Computed values

1. CSe2 [P42/mnm], started as P41212: r2SCAN+rVV10 (remark: doubtful: it includes the strain energy of another functional's geometry) energy of formation 0.70 eV per atom
2. tetragonal Zn₂Os₂LaC [No. 123]: PET-OMat-S (machine-learned potential) bulk modulus 159 GPa
3. rhombohedral Ga₂W₃Nb₃ [No. 155]: r²SCAN lattice constant a 7.173 Å, lattice constant c 8.733 Å, density 12.42 g/cm³, mean distance to the nearest neighbour 2.602 Å, shortest distance from W to its first shell of neighbours 2.531 Å, longest distance from W to its first shell of neighbours 3.115 Å
4. C40 CrSi2 [P6222], +1% uniaxial strain along [0001]: SevenNet-l3i5 (machine-learned potential) lowest optical phonon at the zone centre (negative if imaginary) 124.1 cm⁻¹
5. monoclinic YLa₇O₁₂ [No. 6]: HSE06 theoretical band gap 3.75 eV
6. orthorhombic NiCoPdV [No. 47]: PBEsol density 9.694 g/cm³, mean distance to the nearest neighbour 2.514 Å, lattice constant a 3.526 Å, lattice constant b 3.585 Å, lattice constant c 3.726 Å, mean distance from the Pd site to its 12 nearest neighbours 2.555 Å
7. Na2PbI4 [Imma], Imma order with 62% unlike pairs: r²SCAN mean electron mass 0.21 electron masses
8. GaB₃N₂P₂, nanosheet, uniaxial strain of +2% in the sheet plane, transverse to the shortest primitive vector, no Poisson relaxation: LDA (remark: doubtful) ionization potential 5.40 eV